Task: estimate the HSEsol result for ω-zirconium (remark: without LO-TO splitting).
Answer: highest phonon wavenumber at q = 0 (without LO–TO splitting) 168 cm^-1